Calculated properties

CS14 (R-3m) (at 6 GPa) was studied in RS-DDH, where its computed smallest direct gap equals 3.311 eV.